Task: estimate the HSE06 result for the F-Sc pair (F_O–Sc_Mg) in magnesium monoxide (charge 0, spin 1, about Cs symmetry, nucleus: F with 3 Mg at 1.95 to 1.98 Å and 1 Sc at 2.34 Å, part of the defect, 2.34 Å from the atom with the most spin) (remark: the ground state is unsure).
Answer: net spin on the atom (in its Voronoi cell) 0.165 electrons, net s spin on the atom (in its PAW sphere) 0.013 electrons and net p spin on the atom (in its PAW sphere) 0.039 electrons

Q: What does harmonic transition-state theory on optB88-vdW//rev-vdW-DF2 give for the reaction Rh(acac)(cod)* + O* → Rh(acac)* + cyclo[CH(O)CH2CH2CHCHCH2CH2CH]* on Rh(111) precovered with 5.1 O per nm² (1.57 nm² cell, acac: acetylacetonate, cod: 1,5-cyclooctadiene) (remark: the same calculation in rev-vdW-DF2 missed its lab check on clean surfaces' barriers; the barrier may be far too high, as the path may not begin at the reactant's lowest pose; the path may rise further; only an estimate, as no saddle converged; may be too fast, as any rise to the separated fragments isn't counted)?
A: The log10 of the forward rate constant in s⁻¹ (200 °C, per site at unit coverages) is -18.5, the log10 of the forward rate constant in s⁻¹ (300 °C, per site at unit coverages) is -13.0 and the log10 of the forward rate constant in s⁻¹ (400 °C, per site at unit coverages) is -9.2.

Task: estimate the ωB97M-V//ωB97X-D3(BJ) result for the gas-phase dissociation NbO(OH)(OiPr)2⁻ → NbO(OiPr)2⁻ + OH (remark: not checked against measurements).
Answer: dissociation energy at 0 K 4.23 eV

Task: estimate the r2SCAN+rVV10 result for the reaction PH3(g) → PH2* + H* (dissociative adsorption; PH2 goes to the Ga atom and H to the Sb atom) at two bonded surface atoms (bare Ga and bare Sb) on clean (110) face of GaAs (1.35 nm² supercell).
Answer: Bader charge of the reacting Sb atom at the transition state -0.18 e, Bader charge of the reacting Ga atom at the transition state 0.73 e, Bader charge of the reacting P atom at the transition state 0.84 e and Bader charge of the reacting H atom at the transition state -0.20 e

Task: estimate the PBEsol ΔSCF on r2SCAN+rVV10 geometries result for a C atom (bonded to H and 2 C; one of 5 alike) of intact adsorbed MgCp2 on bare Co(0001) (coverage 1.19 per nm²) (remark: its lab check passed, but had no case like this; partly dissociated, with a bond stretched by over 18%; at best metastable, as a reacted form is lower).
Answer: core-level C 1s binding energy (from the Fermi level, calibrated to one measured line) 284.21 eV

Task: estimate the LAK on r2SCAN geometries result for P-doped ZnTe (F-43m, 6.25% of Te sites substituted, 1.1×10²¹ cm⁻³) (ordered neutral dopants, r2SCAN+rVV10 lattice parameters of the pristine host, spin-orbit coupling neglected) (remark: not checked against measurements).
Answer: number of free holes per dopant 1

Task: estimate the ωB97M-V/C-PCM//B3LYP-D4 result for Si–Si bond rupture on H₂O attack in aqueous medium (silicon represented by the cluster SiH2(SiH3)–SiH3) (6 additional explicit water molecules, pure water, associative pathway, not the lowest one found) (remark: this method missed its lab check).
Answer: Gibbs energy barrier at 25 °C (largest rise from the reactants or any minimum reached first) 135.7 kJ/mol

Task: estimate the r²SCAN result for SiC (F-43m) (in uniaxial strain normal to (110), lateral lattice held) (remark: not checked against measurements).
Answer: ideal strength in uniaxial strain (first peak of the true stress) 57.4 GPa, engineering tensile strain at the peak stress 27 % and ratio of the ideal strength to the longitudinal modulus 0.107

Q: What does RPBE//rev-vdW-DF2 give for the reaction Ti(N(CH3)2)Cp(NH)* + H* → TiCp(NH)* + HN(CH3)2* on N/Ti-terminated TiN(100) (remark: this method puts whole depositions too far uphill)?
A: The reaction energy (each species adsorbed separately) is 0.25 eV.

Task: estimate the PBEsol on r2SCAN geometries result for Ge diffusion via vacancies in vanadium aluminium carbide (P63/mmc) (occupying the Al lattice site, associated with a missing Al atom) (remark: the same calculation in r2SCAN missed its lab check).
Answer: activation energy of diffusion at a fixed vacancy concentration 0.60 eV

Q: What does harmonic transition-state theory on optB88-vdW//rev-vdW-DF2 give for the reaction CH3CH(CH3)OH* → CH3CH(CH3)O* + H* on Mo(110) precovered with 10.7 O per nm² (1.12 nm² cell) (remark: the same calculation in rev-vdW-DF2 missed its lab check on clean surfaces' barriers; the layer has a lower arrangement that the search missed; any barrier to entering the layer is left out; may be too fast, as any rise to the separated fragments isn't counted)?
A: The log10 of the reaction probability per collision from the gas (300 °C, if the layer doesn't block it) is 0.0.

Q: What does LDA give for rock salt-type GaN:Li,Nb (4.17% Li, 4.17% Nb, relative to all cations) (0 GPa, Ga44Li2Nb2N48 quasirandom supercell, single configuration) (remark: not checked against measurements)?
A: The lattice constant a is 4.198 Å.

Q: What does BEEF-vdW on rev-vdW-DF2 geometries give for an ordered monolayer of the carboxylic acid C5H10O2 (R-COOH → RCOO* + H*, R = butyl, H* on a surface anion) on unfunctionalized GaN(10-10) (remark: not checked against measurements; a small difference, which magnifies errors)?
A: The reaction energy per added molecule (on going from 2.43 to 3.04 per nm², negative if favourable) is -3.3 eV and the reaction energy per added molecule (on going from 3.04 to 4.06 per nm², negative if favourable) is -2.3 eV.

Q: What does LDA on r2SCAN+rVV10 geometries give for an orthorhombic (Pca2_1) Hf0.5Zr0.5O2(001) ferroelectric capacitor with Mo(110) electrodes at zero bias (monodomain layer 8 cation planes thick, ordered cation sublattice, -1% strain along both in-plane axes, abrupt junctions, bcc Mo strained to be commensurate with the layer, P taken as the difference from cubic fluorite) (remark: not checked against measurements)?
A: The out-of-plane electric field in the film (negative if it opposes the polarization) is 1.0 MV/cm.

Q: What does LAK on r2SCAN geometries give for GaAlAs2 (P-4m2) doped with silicon to 6.8×10²⁰ cm⁻³ (3.12% of the arsenic sites) (neutral dopants arranged periodically in an ordered alloy, fixed undoped r2SCAN cell, without spin-orbit interaction) (remark: not checked against measurements)?
A: The number of free holes per dopant is 1.

Task: estimate the r2SCAN-D4//ωB97X-D3(BJ) result for gaseous Mo(NtBu) (name: (tert-butylimido)molybdenum) (remark: not checked against measurements; a ground state's spin is unsure; this method's vertical and adiabatic electronic energies are in an impossible order, so at least one is poor).
Answer: adiabatic electron affinity 1.02 eV

Q: What does PBEsol give for the band of the bend of OH bonded to Hf (one mode per cell) at the reacting site before the step O-H* + RuCp2 → O-Ru(C5H5)* + CpH on hydroxylated m-HfO2(-111) (2.3 terminal OH and 2.3 μ-OH per nm²) (1.3 nm² surface cell) (remark: not checked against measurements; rough, from few k-points)?
A: The infrared intensity (per cell, summed over both in-plane directions) is 53 km/mol.

Task: estimate the rev-vdW-DF2 result for Al(CH3)2 adsorbed on Al-terminated θ-CuAl2(001) precovered with 3.8 (Cp) per nm² (supercell area of 1.83 nm²) (remark: this method missed its lab check on clean surfaces; the surface itself rearranges; an adsorbed state may be short-lived; the search may have missed a lower arrangement of the layer).
Answer: formation energy (against Al(s), CH4(g) and H2(g)) 1.45 eV

Q: What does G0W0@ωB97X-D3(BJ)//ωB97X-D3(BJ) give for gaseous Mo(OMe)3 (name: trimethoxomolybdenum) (remark: not checked against measurements)?
A: The binding energy of occupied level 13 (counted from the highest, with levels of like energy grouped) is 30.1 eV.

Task: estimate the LAK on r2SCAN geometries result for an O atom (bonded to 1 In, 1 Ga and 1 Zn; 3.90 Å from the defect) at interstitial H (charge -1; as a hydroxyl; nearest metals Ga at 2.3 Å, Zn at 2.3 Å, Zn at 2.6 Å, Zn at 2.7 Å and Zn at 2.8 Å) in a-InGaZnO (In:Ga:Zn = 1:3:6) (remark: such values missed their lab check; a learned potential made the glass; metals trap two of the electrons, and in HSE06 such forms are almost never as stable as charge +1).
Answer: quadrupole coupling C_Q of ¹⁷O 5.64 MHz

Task: estimate the B3LYP-D4/C-PCM result for the intermediate in the aqueous cleavage of the Si-H bond of Si(SiH3)2(OH)-H (a cluster model of silicon) by HF with H3O⁺ (3 further explicit waters, etchant at 1 mol/L, its parts already together, associative path; at this point: adduct).
Answer: Si-H distance (bond to the leaving group) 1.478 Å, Si-F distance (new bond) 1.717 Å and angle between the new bond and the bond to the leaving group 98 degrees

Q: What does optB86b-vdW on r2SCAN geometries give for Ge solute in platinum dialuminide (Fm-3m) (chemical-potential range limited by precipitation of the pure elements or by vacancies forming spontaneously, without other compounds as competing phases) (remark: the same calculation in r2SCAN missed its lab check)?
A: The equilibrium activation energy of diffusion by Al vacancies, from its most stable site (Pt-rich) is 1.96 eV and the equilibrium activation energy of diffusion by Al vacancies, from its most stable site (Al-rich) is 4.74 eV.

Task: estimate the r2SCAN+rVV10 result for strontium-doped Zn0.67Mg0.33O, rocksalt phase, doping level 16.7% of cation sites (0 GPa, Zn24Mg16Sr8O48 quasirandom supercell, single configuration).
Answer: effective coordination number of Zn 4.7, mean bond length of Zn 2.081 Å, effective coordination number of Mg 5.5, mean bond length of Mg 2.119 Å, effective coordination number of Sr 5.8 and mean bond length of Sr 2.424 Å

Task: estimate the HSE06 result for substitutional Al on the Si site in zircon (ZrSiO4) (charge 0, spin 1/2, about Cs symmetry, nucleus: Zr with 8 O at 2.07 to 2.30 Å, 2.22 Å from the atom with the most spin) (remark: a lower, rearranged state exists; the isotropic part is numerically unsure by about 3 MHz; the isotropic part lacks core polarization).
Answer: principal ⁹¹Zr hyperfine value (smallest in size) 8.12 MHz, principal ⁹¹Zr hyperfine value (middle in size) 8.24 MHz and principal ⁹¹Zr hyperfine value (largest in size) 10.0 MHz

Task: estimate the rev-vdW-DF2 result for Al(CH3)2 adsorbed on Al/Ni-terminated NiAl(110) precovered with 1.2 iPr-amd per nm² (1.64 nm² cell, iPr-amd: N,N'-diisopropylacetamidinate) (remark: this method missed its lab check on clean surfaces).
Answer: formation energy (against Al(s), CH4(g) and H2(g)) 0.26 eV

Q: What does r²SCAN give for Br-doped ZnSe (F-43m, 6.9×10²⁰ cm⁻³, 3.12% of Se sites substituted) (neutral dopants arranged periodically, fixed undoped r2SCAN cell, without spin-orbit interaction) (remark: the same calculation in HSE06 missed its lab check; the sampled k-points may miss some valleys)?
A: The rise of the absorption edge (undoped host with as many electrons in jellium) is 1.274 eV, the optical effective mass (undoped host with as many electrons in jellium) is 0.390 m_e and the unscreened plasma energy (undoped host with as many electrons in jellium) is 1.56 eV.

Q: What does HSE06 on r2SCAN geometries give for an O atom (bonded to 1 Ga and 2 Zn at 1.79 to 2.01 Å) in amorphous In-Ga-Zn oxide (In:Ga:Zn = 2:3:1) (defect-free, quenched sample 8) (remark: such values missed their lab check; a learned potential made the glass)?
A: The quadrupole coupling C_Q of ¹⁷O is 5.08 MHz.

Q: What does PW6B95-D3(BJ)//ωB97X-D3(BJ) give for the gas-phase reaction GaHF2 + H2 → GaH2F + HF (remark: the same calculation in ωB97M-V missed its lab check on activation energies)?
A: The activation enthalpy at 298 K (from separated reactants, singlet path) is 103.9 kJ/mol.

Task: estimate the optB88-vdW//rev-vdW-DF2 result for the reaction Ni(CH2CHCH2)(Cp)* → Ni(Cp)* + CH2CHCH2* on Ni-terminated δ-Ni2Si(100) (axes b < a < c) precovered with 7.6 H per nm² (supercell area of 1.05 nm²) (remark: the same calculation in rev-vdW-DF2 missed its lab check on clean surfaces' barriers; the layer rearranges into a higher form than its reference, and a lower one may exist; an adsorbate's ring lies on the surface, and has nearly left its metal; close to its periodic image, so may depend on the cell's size; a lower path may have been missed; only an estimate, as no saddle converged).
Answer: activation barrier from the adsorbed reactant 0.35 eV

Task: estimate the result of a mean-field microkinetic model on optB88-vdW//rev-vdW-DF2 (worse than guessing on published processes) for a three-pulse ALD cycle of NiCp(NO) then HI then H2 depositing Ni thermally on Ni(111) (doses: 10 Pa for 2 s then 100 Pa for 10 s then 100 Pa for 10 s, with 5 s purges) (remark: this model missed its lab check; the model has no sink for the precursor's carbon, so any that stays limits growth; no growth of Ni, with solid Ni3N (which is unstable to its elements at 300 °C, and so stands for an impure film) favoured; that may be false, as this functional puts deposition too far uphill).
Answer: net Ni growth per cycle (100 °C) 0.00 atoms/nm²

Q: What does r²SCAN give for P on In's site in zinc-blende InP (F-43m) (net spin 0 μB at charge +2 and 1 μB at charge +1)?
A: The mass-weighted displacement ΔQ between the charge states (+2/+1) is 3.35 amu^½ Å and the largest displacement of an atom between the charge states (+2/+1) is 0.25 Å.

Q: What does r2SCAN+rVV10 give for an unsupported 6-cation-layer HfO2 (001) slab cleaved from the antipolar Pbca phase (indices based on a 10.0 × 5.2 × 5.0 Å cell, adsorbate-free, 1 La on the Hf sublattice with 1 H interstitials per 52 Å² cell, dopants in the second cation plane from the surface) (remark: not checked against measurements; includes a move of the H to the surface)?
A: The solution energy (taking up hexagonal La2O3 and H2O and giving off monoclinic HfO2) is -0.710 eV per La and the change on doping in the vacuum-level step (face near the dopants minus far face) is -0.99 eV.